Computed values

* clean (001)-oriented monoclinic HfO2 surface, N atom (bonded to N, and to Hf of the surface) of intact adsorbed N2, at a coverage of 0.95/nm²: HSE06 ΔSCF on r2SCAN+rVV10 geometries (remark: its lab check passed, but had no case like this; the surface is metastable, as it has a lower form; less sure, as electrons probably drifted into a level that the hole pulls down) core-level N 1s binding energy (from the vacuum level of the adsorbate-free surface, calibrated to one measured line) 408.92 eV
* (111) surface of TiN with a full NH overlayer where the next nitrogen layer would lie, surface N atom (bonded to 3 Ti, and to Ti of the adsorbate; 0.1 Å above the adsorbate-free surface's top heavy atom) beside the adsorbed product of the step N-H* + TiF4 → N-TiF3* + HF, at a coverage of 1.08/nm²: PBEsol ΔSCF on r2SCAN+rVV10 geometries (remark: its lab check passed, but had no case like this; an idealized termination; the product may have lower forms) core-level N 1s binding energy (from the Fermi level, calibrated to one measured line) 396.69 eV, core-level N 1s binding-energy shift (relative to the substrate's own line) -0.74 eV
* bare Cu(100), N atom (in C6H16NSi; bonded to 2 C and Si) of reacted SiH3(NiPr2) (split into C6H16NSi (on Cu) and H (on Cu)), coverage 0.99 per nm²: r2SCAN ΔSCF on r2SCAN+rVV10 geometries (remark: its lab check passed, but had no case like this; other products may be lower) core-level N 1s binding energy (from the Fermi level, calibrated to one measured line) 397.92 eV
* clean Ir(111) surface, N atom (bonded to H and 2 C, and to Ir of the surface) of intact adsorbed HNEtMe, at a coverage of 0.98/nm²: PBEsol ΔSCF on r2SCAN+rVV10 geometries (remark: its lab check passed, but had no case like this) core-level N 1s binding energy (from the Fermi level, calibrated to one measured line) 399.81 eV
* OH-covered β-Ga2O3(010) (terminal hydroxyl density 5.8 nm⁻², bridging hydroxyl density 5.8 nm⁻²), N atom (in C4H13N2OSn; bonded to 2 C and Sn, and to Ga of the surface) of the adsorbed product of the step O-Sn(NMe2)3* + H2O → O-Sn(NMe2)2(OH)* + HNMe2 (earlier: Sn(NMe2)4 binds at O-H and loses NMe2 as HNMe2), at a coverage of 0.73/nm²: PBEsol ΔSCF on r2SCAN+rVV10 geometries (remark: its lab check passed, but had no case like this; the product may have lower forms) core-level N 1s binding energy (from the vacuum level of the adsorbate-free surface, calibrated to one measured line) 403.90 eV
* clean Co(0001) surface, N atom (bonded to 2 C and Si; one of 3 alike) of intact adsorbed SiH(NMe2)3, at a coverage of 1.19/nm²: PBEsol ΔSCF on r2SCAN+rVV10 geometries (remark: its lab check passed, but had no case like this; at best metastable, as a reacted form is lower; the hole is probably overscreened in this small cell) core-level N 1s binding energy (from the Fermi level, calibrated to one measured line) 398.96 eV
* (NH2 + H)/GaN(10-10) (one Ga-NH2 bond per top Ga, one N-H bond per top N), N atom (in H3N2; bonded to 2 H and N; accepting an H bond from N, donating an H bond to N) of the adsorbed product of the step NH2* + N2H4 → NHNH2* + NH3, at a coverage of 1.01/nm²: PBEsol ΔSCF on r2SCAN+rVV10 geometries (remark: its lab check passed, but had no case like this; the product may have lower forms) core-level N 1s binding energy (from the vacuum level of the adsorbate-free surface, calibrated to one measured line) 403.81 eV, core-level N 1s binding-energy shift (relative to the substrate's own line) 2.58 eV
* amorphous SiO2 surface at a coverage of 4.1 F atoms per nm², N atom (bonded to 3 C; one of 2 alike) of intact adsorbed 1,3-dimethylimidazol-2-ylidene, at a coverage of 0.69/nm²: PBEsol ΔSCF on r2SCAN+rVV10 geometries (remark: its lab check passed, but had no case like this; one small patch, and a learned potential made the glass; the surface is metastable, as it has a lower form) core-level N 1s binding energy (from the vacuum level of the adsorbate-free surface, calibrated to one measured line) 407.32 eV
* bare GaAs(110), N atom (in H3N2; bonded to 2 H and N, and to Ga of the surface) of the adsorbed product of the step N2H4 → NHNH2* + H* (N2H4 dissociates at a bond to H), coverage 0.74 per nm²: HSE06 ΔSCF on r2SCAN+rVV10 geometries (remark: its lab check passed, but had no case like this; the product may have lower forms) core-level N 1s binding energy (from the vacuum level of the adsorbate-free surface, calibrated to one measured line) 405.33 eV
* monoclinic ZrO2(010) between TiN(001) electrodes, N atom (bonded to 5 Ti at 2.05 to 2.15 Å and 1 Al at 2.32 Å; bonded to the added Al; in the electrode's outer plane) at Al on Zr's site (2.4 Å into the monoclinic ZrO2(010) from the electrode's outer plane) in a stack: LAK ΔSCF on r2SCAN geometries (remark: atoms' shifts narrowly missed their lab check; one small model of the interface; the stack has a lower, rebuilt form; includes a wider rearrangement of the stack; the stack's own moments are left out) core-level N 1s binding energy (from the Fermi level, calibrated to one measured line) 396.74 eV, core-level N 1s binding-energy shift (relative to the mean line inside the electrode without the defect) -0.23 eV
* clean (-111)-oriented monoclinic ZrO2 surface, N atom (bonded to 3 C, and to Zr of the surface) of intact adsorbed NMe3, at a coverage of 0.75/nm²: HSE06 ΔSCF on r2SCAN+rVV10 geometries (remark: its lab check passed, but had no case like this) core-level N 1s binding energy (from the vacuum level of the adsorbate-free surface, calibrated to one measured line) 405.43 eV
* bare β-Si3N4(0001), surface N atom (bonded to 2 Si, and to C of the adsorbate; 0.2 Å below the adsorbate-free surface's top heavy atom; one of 3 alike) beside intact adsorbed W(CO)6, coverage 0.67 per nm²: PBEsol ΔSCF on r2SCAN+rVV10 geometries (remark: its lab check passed, but had no case like this; the surface is metastable, as it has a lower form) core-level N 1s binding energy (from the vacuum level of the adsorbate-free surface, calibrated to one measured line) 403.61 eV, core-level N 1s binding-energy shift (relative to the substrate's own line) 0.79 eV
* (NH2 + H)/AlN(10-10) (one Al-NH2 bond per top Al, one N-H bond per top N), N atom (in C6H18N3Sn; bonded to 2 C and Sn; accepting an H bond from N) of the adsorbed product of the step N-H* + Sn(NMe2)4 → N-Sn(NMe2)3* + HNMe2, at a coverage of 1.08/nm²: r2SCAN ΔSCF on r2SCAN+rVV10 geometries (remark: its lab check passed, but had no case like this; the product may have lower forms) core-level N 1s binding energy (from the vacuum level of the adsorbate-free surface, calibrated to one measured line) 401.84 eV, core-level N 1s binding-energy shift (relative to the substrate's own line) 0.97 eV, initial-state part of the N 1s shift (relative to the substrate's own line) 0.68 eV, final-state (screening) part of the N 1s shift (relative to the substrate's own line) 0.29 eV
* OH/H-terminated Si(100)-(2×1) (one of each per dimer, all OH on the same side of the dimer row), N atom (in C12H31MoN4; bonded to 2 C and Mo; accepting an H bond from O) of reacted Mo(NtBu)2(NMe2)2 (turned into C12H31MoN4 (with H from the slab, on O)), at a coverage of 0.42/nm²: HSE06 ΔSCF on r2SCAN+rVV10 geometries (remark: its lab check passed, but had no case like this; the surface is metastable, as it has a lower form; other products may be lower) core-level N 1s binding energy (from the vacuum level of the adsorbate-free surface, calibrated to one measured line) 402.35 eV
* Ru(0001) with one hcp-bound O atom per four top-layer Ru atoms (2×2 periodicity), N atom (bonded to 2 C and Hf; N-C 1.45 to 1.46 Å, N-Hf 2.06 Å) of intact adsorbed Hf(NEt2)4, at a coverage of 0.57/nm²: RPBE ΔSCF on r2SCAN+rVV10 geometries (remark: its lab check passed, but had no case like this; a charge-transfer final state, so the main line may lie higher) core-level N 1s binding energy (from the Fermi level, calibrated to one measured line) 397.15 eV
* wurtzite ZnO(10-10) hydroxylated to 3.0 terminal and 3.0 bridging OH plus 3.0 adsorbed H2O per nm², N atom (in C4H12NSi; bonded to 2 C and Si) of the adsorbed product of the step O-H* + SiH2(NEt2)2 → O-SiH2(NEt2)* + HNEt2, at a coverage of 0.75/nm²: HSE06 ΔSCF on r2SCAN+rVV10 geometries (remark: its lab check passed, but had no case like this; the product may have lower forms) core-level N 1s binding energy (from the vacuum level of the adsorbate-free surface, calibrated to one measured line) 402.81 eV
* clean c-TaN(100) with a distorted structure, surface N atom (bonded to 2 Ta, and to P of the adsorbate; 0.9 Å above the adsorbate-free surface's top heavy atom) beside reacted PCl3 (split into P (on N and Ta) and 3 × Cl (on Ta)), at a coverage of 0.65/nm²: RPBE ΔSCF on r2SCAN+rVV10 geometries (remark: its lab check passed, but had no case like this; the thin slab distorts; the surface is metastable, as it has a lower form; the slab is probably too thin, so it may be 0.4 eV off; other products may be lower) core-level N 1s binding energy (from the Fermi level, calibrated to one measured line) 396.89 eV, core-level N 1s binding-energy shift (relative to the substrate's own line) -1.56 eV
* nitrided GeO2 on Ge(001), N atom (bonded to 3 Ge at 1.82 to 1.92 Å; 3.7 Å from the defect's centre; 0.9 Å into the amorphous GeO2 from the interface) at a Ge dangling bond (backed by three Ge) (charge -1; 0.5 Å into the Ge from the interface) in a stack: HSE06 ΔSCF (remark: atoms' shifts narrowly missed their lab check; one small model of the interface) core-level N 1s binding energy (from the valence band maximum of Ge, calibrated to one measured line) 397.22 eV
* amorphous HfO2 between TiN(001) electrodes, N atom (bonded to 6 Ti at 2.05 to 2.20 Å; bonded to the added Ti; in the electrode's outer plane) at Ti on Hf's site (2.1 Å into the amorphous HfO2 from the electrode's outer plane) in a stack: r2SCAN ΔSCF (remark: atoms' shifts narrowly missed their lab check; one small model of the interface; the stack has a lower, rebuilt form) core-level N 1s binding energy (from the Fermi level, calibrated to one measured line) 397.36 eV, core-level N 1s binding-energy shift (relative to the mean line inside the electrode without the defect) 0.23 eV
* clean α-Al2O3(0001), N atom (bonded to 2 C and Al, and to Al of the surface; one of 3 alike) of intact adsorbed Al(NMe2)3, at a coverage of 0.73/nm²: r2SCAN ΔSCF on r2SCAN+rVV10 geometries (remark: its lab check passed, but had no case like this; partly dissociated, with a bond stretched by over 18%) core-level N 1s binding energy (from the vacuum level of the adsorbate-free surface, calibrated to one measured line) 403.81 eV
* a-Si2N2O terminated by NH2 (1.7 nm⁻²), OH (3.4 nm⁻²) and NH (3.4 nm⁻²), surface N atom (bonded to 2 H and 2 Si; donating an H bond to Br, donating an H bond to N; 2.1 Å below the adsorbate-free surface's top heavy atom) beside reacted HBr (split into Br (with no bond to the surface) and H (on N)), at a coverage of 0.85/nm²: PBEsol ΔSCF on r2SCAN+rVV10 geometries (remark: its lab check passed, but had no case like this; one small patch, and a learned potential made the glass; the surface is metastable, as it has a lower form; other products may be lower) core-level N 1s binding energy (from the vacuum level of the adsorbate-free surface, calibrated to one measured line) 404.13 eV, core-level N 1s binding-energy shift (relative to the substrate's own line) 1.84 eV
* SiO2/4H-SiC(11-20) structure after nitridation, N atom (bonded to 1 C at 1.56 Å and 2 Si at 1.77 to 1.80 Å; bonded to the added C; 1.1 Å into the 4H-SiC from the interface) at C on Si's site (charge 0; 2.3 Å into the 4H-SiC from the interface) in a stack: PBEsol ΔSCF on HSE06 geometries (remark: atoms' shifts narrowly missed their lab check; one small model of the interface) core-level N 1s binding energy (from the valence band maximum of 4H-SiC, calibrated to one measured line) 397.21 eV
* clean bixbyite In2O3(111) surface, N atom (bonded to 2 C and Hf; one of 2 alike) of intact adsorbed Hf(NMe2)4, at a coverage of 0.56/nm²: PBEsol ΔSCF on r2SCAN+rVV10 geometries (remark: its lab check passed, but had no case like this) core-level N 1s binding energy (from the vacuum level of the adsorbate-free surface, calibrated to one measured line) 403.10 eV
* amorphous Ta2O5 with 4.7 OH per nm², N atom (in C4H12HfN2; bonded to 2 C and Hf; one of 2 alike) of the adsorbed product of the step O-H* + O-Hf(NMe2)3* → (O)2Hf(NMe2)2* + HNMe2 (earlier: Hf(NMe2)4 binds at O-H and loses NMe2 as HNMe2), coverage 0.79 per nm²: HSE06 ΔSCF on r2SCAN+rVV10 geometries (remark: its lab check passed, but had no case like this; one small patch, and a learned potential made the glass; the surface is metastable, as it has a lower form; the product may have lower forms) core-level N 1s binding energy (from the vacuum level of the adsorbate-free surface, calibrated to one measured line) 402.64 eV
* hydroxylated (0001) surface of hexagonal La2O3 with 10.0 OH groups per nm², N atom (in C12H29N3Ta; bonded to C and Ta; accepting an H bond from O) of the adsorbed product of the step O-H* + Ta(NtBu)(NEt2)3 → O-Ta(NtBu)(NEt2)2* + HNEt2, at a coverage of 0.83/nm²: PBEsol ΔSCF on r2SCAN+rVV10 geometries (remark: its lab check passed, but had no case like this; one of several forms of this termination; the surface is metastable, as it has a lower form; the product may have lower forms; a little less sure, as it converged slowly) core-level N 1s binding energy (from the vacuum level of the adsorbate-free surface, calibrated to one measured line) 399.91 eV
* bare InP(110), N atom (bonded to 2 C and Si) of intact adsorbed SiMe2(NMe2)2, coverage 0.68 per nm²: HSE06 ΔSCF on r2SCAN+rVV10 geometries (remark: its lab check passed, but had no case like this) core-level N 1s binding energy (from the vacuum level of the adsorbate-free surface, calibrated to one measured line) 403.72 eV
* clean (100) surface of germanium with p(2×2) ordering of buckled dimers, N atom (in C4H13N2Si; bonded to 2 C and Si, and to Ge of the surface) of the adsorbed product of the step SiH(NMe2)3 → SiH(NMe2)2* + NMe2*, at a coverage of 0.78/nm²: PBEsol ΔSCF on r2SCAN+rVV10 geometries (remark: its lab check passed, but had no case like this; the product may have lower forms) core-level N 1s binding energy (from the vacuum level of the adsorbate-free surface, calibrated to one measured line) 404.45 eV
* clean C54-TiSi2(001), N atom (in C9H17N2Zr; bonded to 2 C and Zr, and to Ti of the surface) of reacted ZrCp(NMe2)3 (split into C9H17N2Zr (on Si and Ti) and C2H6N (on Ti)), at a coverage of 0.64/nm²: r2SCAN ΔSCF on r2SCAN+rVV10 geometries (remark: its lab check passed, but had no case like this; the thin slab distorts; the surface is metastable, as it has a lower form; other products may be lower) core-level N 1s binding energy (from the Fermi level, calibrated to one measured line) 398.38 eV
* pristine rutile SnO2(110), N atom (in C9H17HfN2; bonded to 2 C and Hf; N-C 1.41 to 1.44 Å, N-Hf 2.12 Å) of reacted HfCp(NMe2)3 (split into C9H17HfN2 (on O) and C2H6N (on Sn)), at a coverage of 0.78/nm²: HSE06 ΔSCF on r2SCAN+rVV10 geometries (remark: its lab check passed, but had no case like this; other products may be lower) core-level N 1s binding energy (from the vacuum level of the adsorbate-free surface, calibrated to one measured line) 403.89 eV
* clean Ta(110) surface, N atom (in C6H18HfN3; bonded to 2 C and Hf) of the adsorbed product of the step Hf(NMe2)4 → Hf(NMe2)3* + NMe2*, at a coverage of 0.81/nm²: r2SCAN ΔSCF on r2SCAN+rVV10 geometries (remark: its lab check passed, but had no case like this; the product may have lower forms; the hole is probably overscreened in this small cell; a charge-transfer final state, so the main line may lie higher) core-level N 1s binding energy (from the Fermi level, calibrated to one measured line) 398.22 eV
* amorphous InGaZnO4 with 6.9 OH per nm², N atom (bonded to 2 C and Ga, and to Ga of the surface) of intact adsorbed Ga(NMe2)3, coverage 0.86 per nm²: HSE06 ΔSCF on r2SCAN+rVV10 geometries (remark: its lab check passed, but had no case like this; one small patch, and a learned potential made the glass; the surface is metastable, as it has a lower form; a bond of the surface opens) core-level N 1s binding energy (from the vacuum level of the adsorbate-free surface, calibrated to one measured line) 404.21 eV
* hydroxylated anatase TiO2 (001) facet with 4.7 singly coordinated OH groups per nm², N atom (bonded to H, N and C) of intact adsorbed benzotriazole, at a coverage of 0.78/nm²: PBEsol ΔSCF on r2SCAN+rVV10 geometries (remark: its lab check passed, but had no case like this; the real surface's full reconstruction is left out) core-level N 1s binding energy (from the vacuum level of the adsorbate-free surface, calibrated to one measured line) 406.75 eV